Computed values

compound; symmetry; case; experiment; functional; remark; result
Cu2CdSiTe4; Ama2; -; -; HSE06; -; "computed lowest direct bandgap 1.239 eV; hole eff. mass (directional harmonic avg.) 0.257 m0"
ZnSnSCl2; Cmcm; uniaxial strain ε = -0.8% along [001]; -; HSE06; -; computed lowest direct bandgap 3.361 eV
Y2ScInN4; Cmmm; -; -; PBE0; -; computed lowest direct bandgap 2.583 eV
Hg2Cd3Se4Te; Imm2; -2% biaxial strain in the (100) plane; -; HSE12; -; computed lowest direct bandgap 0.804 eV
Hf3ZrS2Se6; P3m1; keeping the Hf3TiS2Se6 lattice; -; HSE06+D3(BJ); -; computed lowest direct bandgap 1.714 eV
Ca2PbO4; I4/mmm; -; -; DD-RSH-CAM; -; computed lowest direct bandgap 4.396 eV
C6NH6Br3; P21/m; -1% biaxial strain in the (001) plane; -; rev-vdW-DF2; -; computed lowest direct bandgap 3.376 eV
SnPt3S8; C2/m; -1.2% biaxial strain in the (100) plane; -; PBE0; -; computed lowest direct bandgap 2.631 eV
Mg3La2LuN3O3; C2/m; -; -; HSE06; -; computed lowest direct bandgap 2.044 eV
RbK2Cu3P2; R-3m; -; -; HSE06; -; "computed lowest direct bandgap 2.072 eV; modulus of rigidity (Hill average) 13.20 GPa; VRH-averaged elastic modulus E 34.02 GPa; second-order elastic constant C11 43.38 GPa; second-order elastic constant C12 12.40 GPa; second-order elastic constant C13 20.44 GPa"
Ge2TiSe2Te2; C2/m; keeping the Ge2SnSe2Te2 lattice; -; LDA; doubtful: the gap is so narrow that the bands may be crossed or inverted; computed lowest direct bandgap 0.217 eV
Pb4H6Cl10Si4; P-1; -; -; HISS; -; computed lowest direct bandgap 3.298 eV
MgSnCl6; P312; -; -; r2SCAN; -; computed lowest direct bandgap 2.392 eV
CdAl4Sb4Se; R3m; -; -; HSE06; -; computed lowest direct bandgap 1.515 eV
LuF3; Pm-3m; +2.4% strain along [001], no Poisson relaxation; -; HSE06@PBE; -; computed lowest direct bandgap 9.514 eV
2H-MoS2; P63/mmc; 2 GPa; -; r2SCAN+rVV10+SOC; -; computed lowest direct bandgap 1.751 eV
C7H3F2N; P21/m; -; -; GW (G0W0 from PBE); -; computed lowest direct bandgap 6.084 eV
Al5Ga3P6Sb2; Cm; keeping the Al5Ga3As6Sb2 lattice; -; HSE06; -; computed lowest direct bandgap 0.951 eV
MgCd2Zn3S6; P3m1; +2% biaxial strain parallel to (11-20); -; SCAN0; -; computed lowest direct bandgap 3.263 eV
SnSb2Te4; R-3m; at 1.5 GPa; -; HSE06; -; computed lowest direct bandgap 0.318 eV
Sn3Si3N8; C2; -; -; evGW0@r2SCAN; -; computed lowest direct bandgap 3.112 eV
InYAl2N4; P3m1; +1.5% biaxial strain parallel to (0001); -; mBJ; -; computed lowest direct bandgap 2.384 eV
HgCd2S2Se; P3m1; -; -; HSE06; -; computed lowest direct bandgap 0.964 eV
C2H18ZnN2O12S2; P-1; 1 GPa; -; GW (G0W0 from r2SCAN); -; computed lowest direct bandgap 8.741 eV
akimotoite (MgSiO3); -; +3% biaxial strain parallel to (11-20), zero out-of-plane strain; unstrained MgSiO3 (enstatite, Pbca): band gap 8.8 eV (300 K, normal-incidence specular reflectance); TASK; -; computed lowest direct bandgap 8.235 eV
Cu3AgHf2S4Se2; P1; -; -; LC-ωPBE; -; computed lowest direct bandgap 6.453 eV
Rb2MgIBr3; Immm; at 1.5 GPa; -; evGW0@PBEsol; -; computed lowest direct bandgap 6.271 eV
CH3Cl3Sn; Pnma; -; -; r2SCAN+D3(BJ); -; computed lowest direct bandgap 4.274 eV
SrTiO3; Amm2; keeping the BaTiO3 lattice; unstrained SrTiO3 (Pm-3m): smallest direct gap 3.74 eV (photoelectrolysis quantum efficiency); DD-r2SCANH; -; computed lowest direct bandgap 4.876 eV
rosiaite (PbSb2O6); -; uniaxial strain ε = +0.75% along [1-100]; -; HSE06@PBE; -; computed lowest direct bandgap 3.450 eV
TlAuCdS2; P2/c; on the lattice of TlAgCdS2; -; HSE06; -; computed lowest direct bandgap 2.316 eV
Ba2InO3Br; P4/nmm; -; -; HSE06; -; "computed lowest direct bandgap 3.777 eV; hole eff. mass (directional harmonic avg.) 0.821 m0"